r2SCAN+rVV10 gives a surface Si atom (bonded to 3 Si, and to N of the adsorbate; 0.2 Å below the adsorbate-free surface's top heavy atom) beside reacted SiH3(NMe2) (split into SiH3 (on Si) and C2H6N (on Si)) on pristine p(2×2)-reconstructed Si(100) with buckled dimers (coverage 0.85 per nm²) (remark: other products may be lower) a shortest Si–Si bond of 2.36 Å, a maximum Si–Si bond length of 2.41 Å and a d(Si–N_ads) of 1.73 Å.
r2SCAN+rVV10 predicts that a surface Si atom (bonded to 3 Si and 3 Ti, and to O and Ru of the adsorbate; 0.3 Å below the adsorbate-free surface's top heavy atom) beside reacted RuO4 (split into O3Ru (on Si and Ti) and O (on Si and Ti)) on clean C54-TiSi$_{2}$(001) (coverage 0.64 per nm²) (remark: the thin slab distorts; the surface is metastable, as it has a lower form; other products may be lower) has a shortest Si–Si bond of 2.35 Å, a maximum Si–Si bond length of 2.51 Å, a shortest Si-Ti bond distance of 2.53 Å, a maximum Si–Ti bond length of 3.06 Å, a d(Si–O_ads) of 1.73 Å and a d(Si–Ru_ads) of 2.36 Å.